Calculated properties

| Crystal | Case | Method | Remark | Energy change from the bare film (per pair of charges put on the faces, taking up H2O, negative if favorable) [eV] |
|---|---|---|---|---|
| free-standing Hf0.5Zr0.5O2 slab (parent phase: polar orthorhombic Pca21, orientation: (001), cation layers: 8) | polar axis c, Hf and Zr in alternate planes, with 1 × (OH⁻ added on the positive face and H⁺ added on the negative face) per 26 Å² cell | LDA on r2SCAN+rVV10 geometries | not checked against measurements; rough, as the bare film leaves this phase | -2.347 |